According to LAK on r²SCAN geometries, an In atom (bonded to 6 O at 2.12 to 2.39 Å) in a-In-Zn-O (cation ratio In:Zn = 5:1) (defect-free, quenched sample 2) (remark: such values missed their lab check, which had only other elements; a learned potential made the glass) has a nuclear quadrupole interaction constant C_Q(¹¹⁵In) of 221 MHz.
According to LAK on r²SCAN geometries, an In atom (with a share of the trapped electrons; neighbours O at 2.12, 2.16, 2.18 and 2.46 Å; nearest metal Ga at 2.67 Å; 1.44 Å from the defect) at an O vacancy (charge 0; the missing O was bonded to 1 In, 2 Ga and 1 Zn; nearest metals In at 1.4 Å, Ga at 1.8 Å, Zn at 2.5 Å, Ga at 2.5 Å and Ga at 3.5 Å) in a-In–Ga–Zn–O with cation ratio In:Ga:Zn = 1:2:1 (remark: such values missed their lab check, which had only other elements; a learned potential made the glass) has a nuclear quadrupole interaction constant C_Q(¹¹⁵In) of 304 MHz and an EFG tensor asymmetry of 0.74.